Calculated properties

[r²SCAN+rVV10] bare Mo(110) surface, reaction Mo(CO)6 → Mo(CO)5* + CO* at a full inhibitor layer of iodoethane (bound by EtI → C2H5* + I*; 2.6 per nm²), less one molecule per cell,, surface cell area 1.54 nm² (remark: not checked against measurements; other bonds change too; the inhibitors move aside, over an unknown barrier): ΔE, separated reactants → adsorbed products = -3.85 eV
[optB88-vdW//r²SCAN+rVV10] bare Cu(111), reaction [C4H9S]* + AlHMe2 → Me* + [C4H9S]AlHMe (AlHMe2 = hydridodimethylaluminium) at a full inhibitor layer of butanethiol (bound by BuSH → C4H9S* + ½ H2; 6.1 per nm²), 1.48 nm² cell (remark: not checked against measurements): reaction energy from the separated reactants to the separated products = 1.08 eV
[rev-vdW-DF2//r²SCAN+rVV10] amorphous HfO2 with 6.7 OH per nm², reaction O-[C4H12NSi]* + Hf(NO3)4 → O-Hf(NO3)3* + [C4H12NSi]NO3 at a full inhibitor layer of bis(dimethylamino)dimethylsilane (bound by SiMe2(NMe2)2 + H* → SiC4H12N* + C2H7N; 1.7 per nm²), 1.19 nm² cell (remark: not checked against measurements; one patch of a glass that a learned potential made): ΔE, separated reactants → adsorbed products = -0.06 eV, reaction energy from the separated reactants to the separated products = 0.09 eV
[rev-vdW-DF2//r²SCAN+rVV10] a-SiO₂ with an OH site density of 4.1 sites/nm², reaction O-[C10H23Si]* + HfCl4 → O-HfCl3* + [C10H23Si]Cl at a full inhibitor layer of (dimethylamino)dimethyl(octyl)silane (bound by SiMe2(nOct)(NMe2) + H* → SiC10H23* + C2H7N; 2.8 per nm²), surface cell area 1.45 nm² (remark: not checked against measurements; one patch of a glass that a learned potential made; the slab has a lower form): ΔE, separated reactants → adsorbed products = 1.53 eV, reaction energy from the separated reactants to the separated products = 0.92 eV
[optB88-vdW//r²SCAN+rVV10] Si(110), with one H on each top Si atom, reaction Si3H8 → SiH(SiH3)2* + H* (opening one of the surface's Si-Si bonds), 1.25 nm² cell (remark: not checked against measurements): ΔE, separated reactants → adsorbed products = 0.59 eV
[r²SCAN+rVV10] bare W(110) surface, reaction HfCl4 → HfCl3* + Cl* at a full inhibitor layer of 1,2-ethanedithiol (bound by ethanedithiol → C2H5S2* + ½ H2; 3.4 per nm²), less one molecule per cell,, surface cell area 1.48 nm² (remark: not checked against measurements): ΔE, separated reactants → adsorbed products = -2.27 eV
[RPBE//r²SCAN+rVV10] bare cubic TaN(100), distorted, reaction BuSH → SH* + C4H9* (BuSH = butanethiol), 1.54 nm² cell (remark: not checked against measurements; a structure isn't fully relaxed; its electronic state is in doubt; the ideal slab's distortion is peculiar to this cell): ΔE_rxn (separated reactants → adsorbed products, surface annealed) = -1.14 eV
[optB88-vdW//r²SCAN+rVV10] bare Ru(0001), reaction Ru(tmm)(CO)3 → C7H5O3Ru* + H* (by C-H scission; Ru(tmm)(CO)3 = tricarbonyl(trimethylenemethane)ruthenium) at a full inhibitor layer of butanoic acid (bound by nPrCOOH → C4H7O2* + ½ H2; 6.3 per nm²), less one molecule per cell,, 1.57 nm² cell (remark: not checked against measurements; the inhibitors move aside, over an unknown barrier): ΔE, separated reactants → adsorbed products = 1.01 eV
[r²SCAN+rVV10] w-CoO(0001) with a bridging OH density of 5.7 × 10¹⁴ cm⁻² (Co native oxide model), reaction O-H* + Hf(NMe2)4 → O-Hf(NMe2)3* + HNMe2 (Hf(NMe2)4 = tetrakis(dimethylamido)hafnium) at a full inhibitor layer of bis(dimethylamino)dimethylsilane (bound by SiMe2(NMe2)2 + H* → SiC4H12N* + C2H7N; 2.8 per nm²), less one molecule per cell,, surface cell area 1.40 nm² (remark: not checked against measurements): ΔE, separated reactants → adsorbed products = -0.56 eV, reaction energy from the separated reactants to the separated products = -0.55 eV
[r²SCAN+rVV10] β-Si₃N₄(0001) surface terminated with 6.0 Si-H and 6.0 NH groups per nm², reaction N-H* + HfCp(NMe2)3 → N-Hf(C5H5)(NMe2)2* + HNMe2 (HfCp(NMe2)3 = (cyclopentadienyl)tris(dimethylamido)hafnium), surface cell area 1.50 nm² (remark: not checked against measurements; the gaseous product is hardly bound there): ΔE, separated reactants → adsorbed products = 0.48 eV
[optB88-vdW//r²SCAN+rVV10] bare Pt(111) surface, reaction C2H3O2* → CH3* + CO2 at a full inhibitor layer of acetic acid (bound by AcOH → C2H3O2* + ½ H2; 7.2 per nm²), surface cell area 1.67 nm² (remark: r2SCAN+rVV10 missed its lab check on layers' densities and losses): ΔEr (products adsorbed on the surface) = 0.20 eV, overall reaction energy to the desorbed, non-interacting products = 0.49 eV, product desorption energy = 0.29 eV
[r²SCAN+rVV10] amorphous MoO3 with 4.1 OH per nm² (a model of molybdenum's native oxide), reaction [C6H6N]* + Ru(EtCp)2 → EtCp* + [C6H6N]Ru(EtCp) (Ru(EtCp)2 = bis(ethylcyclopentadienyl)ruthenium) at a full inhibitor layer of aniline (bound by aniline + OH* → C6H6N* + H2O; 2.7 per nm²), 1.46 nm² cell (remark: not checked against measurements; one patch of a glass that a learned potential made): ΔE, separated reactants → adsorbed products = 1.02 eV, reaction energy from the separated reactants to the separated products = 2.68 eV
[optB88-vdW//r²SCAN+rVV10] Si₀.₅Ge₀.₅(100) with OH on each dimer's Si and H on its Ge, on alternate sides of the row, reaction MoOCl4 → MoOCl3* + Cl* (opening one of the surface's Si-Ge bonds), surface cell area 1.22 nm² (remark: not checked against measurements; one random arrangement of the alloy): ΔE, separated reactants → adsorbed products = -1.62 eV
[rev-vdW-DF2//r²SCAN+rVV10] bare NiAl(110), reaction MoOCl4 → MoCl4* + O*, 0.92 nm² cell (remark: not checked against measurements): ΔE, separated reactants → adsorbed products = -2.93 eV
[rev-vdW-DF2//r²SCAN+rVV10] hydroxyl-covered hexagonal La₂O₃(0001) (OH coverage 10.0 nm⁻²), reaction O-H* + MoF6 → O-MoF5* + HF (with that O pulled off the surface in the product's settled form), surface cell area 1.20 nm² (remark: not checked against measurements; the slab has a lower form; the surface has many forms, and lower ones may exist): reaction energy from the separated reactants to the separated products = -1.99 eV, reaction energy between isolated reactants and isolated products, surface annealed = -2.11 eV
[ωB97M-V//r²SCAN+rVV10] Ge(100)-2×1:H, with a single H on every dimer atom, reaction Ge-H* + Hf(NMe2)4 → Ge-NMe2* + HfH(NMe2)3 (Hf(NMe2)4 = tetrakis(dimethylamido)hafnium), surface cell area 1.28 nm² (remark: not checked against measurements): ΔE, separated reactants → adsorbed products = -0.07 eV, reaction energy from the separated reactants to the separated products = 0.75 eV, product desorption energy = 0.82 eV
[optB88-vdW//r²SCAN+rVV10] clean NiSi(010) facet (space group No. 62 in the Pnma setting, shortest lattice vector b), reaction C4H9S* → C4H9* + S* at a full inhibitor layer of butanethiol (bound by BuSH → C4H9S* + H*; 4.4 per nm²), surface cell area 1.13 nm² (remark: r2SCAN+rVV10 missed its lab check on layers' densities and losses; the products may lie far above their lowest places; the slab has a lower form): ΔEr (products adsorbed on the surface) = 0.03 eV
[optB88-vdW//r²SCAN+rVV10] clean TiN(100), reaction [C2H5S2]* + MoCl5 → Cl* + [C2H5S2]MoCl4* at a full inhibitor layer of 1,2-ethanedithiol (bound by ethanedithiol → C2H5S2* + ½ H2; 3.4 per nm²), less one molecule per cell,, surface cell area 1.78 nm² (remark: not checked against measurements; in the adsorbed product the ligand only bridges to the surface; other bonds change too; the reference layer relaxed to a lower form): ΔE, separated reactants → adsorbed products = -3.66 eV
[r²SCAN+rVV10] amorphous WO3 with 4.1 OH per nm² (a model of tungsten's native oxide), carrying the product of O-H* + Mo(MeCp)(CO)2(NO) → O-Mo(CO)2(NO)* + MeCpH, reaction Mo(CO)2(NO)* + H2 → MoH(CO)2(NO)* + H* (with that H on an atom that held the fragment), surface cell area 1.46 nm² (remark: not checked against measurements; one patch of a glass that a learned potential made; the path was followed in a higher electronic state; the precursor's own reaction is doubtful): ΔE, separated reactants → adsorbed products = 0.98 eV
[rev-vdW-DF2//r²SCAN+rVV10] a-Al₂O₃ with an OH site density of 7.2 sites/nm², reaction O-[C3H9Si]* + InCp → O-In* + [C3H9Si]C5H5 (InCp = (cyclopentadienyl)indium) at a full inhibitor layer of (dimethylamino)trimethylsilane (bound by SiMe3(NMe2) + H* → SiC3H9* + C2H7N; 2.7 per nm²), surface cell area 1.11 nm² (remark: not checked against measurements; one patch of a glass that a learned potential made; the slab has a lower form): ΔE, separated reactants → adsorbed products = 1.11 eV, reaction energy from the separated reactants to the separated products = 1.67 eV
[rev-vdW-DF2//r²SCAN+rVV10] 4H-SiC(0001) surface with each outermost Si atom capped by a single H, reaction Ru(dmbd)(CO)3 → Ru(dmbd)(CO)2* + CO (Ru(dmbd)(CO)3 = tricarbonyl(2,3-dimethylbutadiene)ruthenium), surface cell area 0.98 nm² (remark: not checked against measurements; on the hexagonally stacked one of this polytype's two terraces): ΔE, separated reactants → adsorbed products = 1.11 eV, reaction energy from the separated reactants to the separated products = 1.22 eV, product desorption energy = 0.11 eV
[RPBE//r²SCAN+rVV10] bare Ta(110) surface, reaction MoF6 → MoF4* + F* + F* (in which further bonds part too), surface cell area 1.23 nm² (remark: not checked against measurements; other bonds change too): ΔE, separated reactants → adsorbed products = -5.44 eV
[optB88-vdW//r²SCAN+rVV10] GaN(0001), with OH on three in four of the top Ga atoms and H2O on the rest, reaction Ru(tmm)(CO)3 → Ru(tmm)(CO)2* + CO (Ru(tmm)(CO)3 = tricarbonyl(trimethylenemethane)ruthenium), 1.05 nm² cell (remark: not checked against measurements; the polar slab has an unscreened field; the slab has a lower form): ΔE, separated reactants → adsorbed products = 0.65 eV, reaction energy from the separated reactants to the separated products = 0.85 eV, product desorption energy = 0.20 eV